Calculations on the complex formed by a Ga atom occupying a Hf lattice site and a Si atom occupying a Hf lattice site in ordered Hf0.5Zr0.5O2 in Pc (polar orthorhombic, layer-by-layer Hf/Zr ordering on (001), defect charge 0, total spin 1/2, defect point group ≈ C1) with PBEsol on HSE06 geometries (remark: a lower, rearranged state exists) yield a net unpaired spin on all gallium atoms combined of 0.00 electrons, a net unpaired spin on all hafnium atoms combined of 0.00 electrons, a net unpaired spin on all oxygen atoms combined of 1.01 electrons, a net unpaired spin on all silicon atoms combined of -0.01 electrons and a net unpaired spin on all zirconium atoms combined of -0.01 electrons.